DFT results

## NiSb2O6 (space group P42/mnm), (100) surface, 4.7 Å film
DFT-r2SCAN results
ionization potential: 7.4 eV

## ordered Ge0.125Si0.875 (space group P1), neutral Ge self-interstitial, 32-atom host supercell, Si-rich regime
DFT-r2SCAN results
remark: doubtful
defect formation energy: 4.4 eV

## CaAuAs (space group P-6m2), (11-20) surface, 15.2 Å thick film
HSE12s results
work function: 3.9 eV

## ZrSnS3Se (space group Imm2), Nb incorporated on the Sn sublattice, substitution level 1/4
DFT-HSE06 results
substitution energy: -2.2 eV